Ta5W in Cmmm; rev-vdW-DF2; volume: 18 Å³/atom